First-principles data

Compound & Symmetry & Case & Method & Result \\
\hline
Mg3Ga3N5 & R-3m & - & HSE06 & magnetic moment per atom 0.00 μ_B/atom \\
TlIn2Ga2O6(AsO4) & No. 148 & - & r²SCAN+rVV10 & formation energy -1.64 eV atom⁻¹ \\
TiSnBO3N & No. 143 & neutral nitrogen vacancy, N-rich limit & r2SCAN & defect formation enthalpy ΔHf 8.16 eV \\
AgGaO2 (silver gallium oxide) & No. 115 & - & r2SCAN & magnetic moment per atom 0.00 μ_B/atom \\